Computed values

[r2SCAN on r2SCAN+rVV10 geometries] surface-hydroxylated (0001) α-Al2O3 (areal density of bridging OH = 15.3 nm⁻²), Nb atom (bonded to 5 O, and to O of the surface) of intact adsorbed Nb(OEt)5, surface coverage 0.73 nm⁻²: Bader atomic charge q(Nb) in the electronic ground state = 2.84 e